First-principles data

Task: estimate the SevenNet-l3i5 (machine-learned potential) result for a neutral silver vacancy (next to 2 O) in In2Ag2SO3 [Pm] (32-atom cell, from the pure elements).
Answer: defect formation energy 0.3 eV

Q: What does PBEsol give for a neutral Al vacancy (site 2 of 3) in InAl5P6 [C222] (24-atom cell, from the pure elements) (remark: doubtful: the cell, or its vacuum, may be too small for this result)?
A: The defect formation energy is 4.0 eV.

Task: estimate the PET-OMAD-S (machine-learned potential) result for neutral antisite yttrium on the aluminum sublattice in AlSc2YC [P4/mmm] (30-atom cell, from the pure elements).
Answer: defect formation energy 2.6 eV

Q: What does r²SCAN give for a neutral oxygen interstitial defect in WLi2F6 [P-31m] (27-atom cell, from the pure elements)?
A: The defect formation energy is -3.6 eV.

Q: What does HSE06 give for neutral antisite gallium on the aluminum sublattice (site 3 of 3) in Al3Ga3AsSb5 [P3m1] (36-atom cell, from the pure elements) (remark: doubtful: it includes the strain energy of another functional's geometry)?
A: The defect formation energy is 0.3 eV.

Task: estimate the MACE-MPA-0 (machine-learned potential) result for a neutral silicon vacancy (next to 2 Ge and 2 Si) in Ge2SiC [Pm] (24-atom cell, from the pure elements).
Answer: defect formation energy 0.4 eV

Task: estimate the HSE06 result for a neutral ruthenium vacancy in PdRuZr2 [P4/mmm] (32-atom cell, from the pure elements) (remark: doubtful: it includes the strain energy of another functional's geometry).
Answer: defect formation energy 2.2 eV

Task: estimate the PBEsol result for a neutral vanadium vacancy (next to 5 C and 1 N) in V2Ti4C3N3 [P4mm] (48-atom cell, from the pure elements).
Answer: defect formation energy 5.3 eV

Task: estimate the WC result for a neutral carbon vacancy (next to 1 Mo and 3 Si) in Ti2Si2MoC5 [R3m] (40-atom cell, from the pure elements) (remark: doubtful: it includes the strain energy of another functional's geometry).
Answer: defect formation energy 1.1 eV

Task: estimate the PET-OMat-S (machine-learned potential) result for neutral interstitial chlorine in RbGeVCl6 [P312] (27-atom cell, from the pure elements).
Answer: defect formation energy -0.8 eV

Q: What does r²SCAN give for neutral antisite aluminum on the manganese sublattice in Al3AgMn2 [P4/mmm] (24-atom cell, from the pure elements)?
A: The defect formation energy is 0.7 eV.

Q: What does HSE06 give for a neutral magnesium vacancy in MnMgSi [P4/nmm] (24-atom cell, from the pure elements) (remark: doubtful: it includes the strain energy of another functional's geometry)?
A: The defect formation energy is 1.9 eV.

Task: estimate the r²SCAN result for a neutral indium vacancy (site 3 of 5) in Ga2In5P3As4 [Cm] (42-atom cell, from the pure elements) (remark: doubtful).
Answer: defect formation energy 4.3 eV

Q: What does HSE06 give for a neutral boron interstitial defect in PtLaAs [P63/mmc] (24-atom cell, from the pure elements) (remark: doubtful: it includes the strain energy of another functional's geometry)?
A: The defect formation energy is 2.2 eV.

Q: What does PBEsol give for neutral antisite gallium on the arsenic sublattice (site 2 of 4) in GaIn7P2As6 [Pmm2] (32-atom cell, from the pure elements) (remark: doubtful)?
A: The defect formation energy is 1.7 eV.

Q: What does rev-vdW-DF2 give for a neutral Si-on-Cu antisite in BaCuSi [P213] (24-atom cell, from the pure elements) (remark: doubtful: it includes the strain energy of another functional's geometry)?
A: The defect formation energy is 0.0 eV.

Task: estimate the PET-MAD-S 1.6 (machine-learned potential) result for a neutral nitrogen vacancy (next to 6 In) in In3YN4 [Pm-3m] (32-atom cell, from the pure elements).
Answer: defect formation energy 1.3 eV

Task: estimate the BEEF-vdW result for neutral interstitial bromine in BiInTl2Br6 [R3] (30-atom cell, from the pure elements) (remark: doubtful: it includes the strain energy of another functional's geometry).
Answer: defect formation energy -0.4 eV

Task: estimate the MACE-MPA-0 (machine-learned potential) result for a neutral tellurium vacancy (site 3 of 5) in Sn2Hf3Se5Te5 [P1] (30-atom cell, from the pure elements) (remark: doubtful: it includes the strain energy of another functional's geometry).
Answer: defect formation energy 1.8 eV

Q: What does r²SCAN+D3(BJ)-ATM give for a neutral cesium vacancy in TaCsP2O8 [C2/m] (48-atom cell, from the pure elements)?
A: The defect formation energy is 7.0 eV.

Task: estimate the PBEsol result for a neutral silver vacancy in InAgSr6 [C2/m] (32-atom cell, from the pure elements).
Answer: defect formation energy 0.6 eV

Task: estimate the r²SCAN+SOC result for neutral interstitial zinc in Sn2Zn3Pt2 [P63/mmc] (42-atom cell, from the pure elements) (remark: doubtful: it includes the strain energy of another functional's geometry).
Answer: defect formation energy 1.4 eV

Q: What does r²SCAN give for a neutral Nb vacancy in TiNbMo2 [Fm-3m] (32-atom cell, from the pure elements)?
A: The defect formation energy is 3.8 eV.

Task: estimate the BLYP+D3(BJ) result for a neutral cadmium vacancy (next to 2 Se and 2 Te) in Cd2Mg2SeTe3 [Pmm2] (32-atom cell, from the pure elements) (remark: doubtful: it includes the strain energy of another functional's geometry).
Answer: defect formation energy 3.0 eV

Q: What does rMS-RPBEl give for neutral interstitial yttrium in Y8C4Bi [C2/m] (26-atom cell, from the pure elements) (remark: doubtful: it includes the strain energy of another functional's geometry)?
A: The defect formation energy is 3.8 eV.

Q: What does MACE-MPA-0 (machine-learned potential) give for a neutral lanthanum vacancy (12-fold site) in Al2La2Ge [Cmcm] (30-atom cell, from the pure elements)?
A: The defect formation energy is 3.4 eV.

Q: What does LDA give for a neutral nickel vacancy in AgNiMg2 [Fm-3m] (32-atom cell, from the pure elements)?
A: The defect formation energy is 0.2 eV.

Q: What does PET-OMat-S (machine-learned potential) give for a neutral indium vacancy in In2Ni6N [Fm-3m] (36-atom cell, from the pure elements)?
A: The defect formation energy is 1.6 eV.

Q: What does r²SCAN+rVV10 give for a neutral chlorine vacancy in TcF2Cl2 [Cmmm] (30-atom cell, from the pure elements)?
A: The defect formation energy is 2.9 eV.

Q: What does HSE06 give for neutral antisite aluminum on the phosphorus sublattice (next to 4 Al) in Al3GaP2As2 [P3m1] (32-atom cell, from the pure elements) (remark: doubtful: it includes the strain energy of another functional's geometry)?
A: The defect formation energy is 4.5 eV.

Q: What does r²SCAN+rVV10 give for neutral antisite selenium on the niobium sublattice in NbNa3S2Se2 [Fmm2] (32-atom cell, from the pure elements) (remark: doubtful: it includes the strain energy of another functional's geometry)?
A: The defect formation energy is 4.6 eV.

Q: What does SevenNet-0 (machine-learned potential) give for a neutral selenium vacancy in Al2BaS2Se2 [Cccm] (42-atom cell, from the pure elements)?
A: The defect formation energy is 2.9 eV.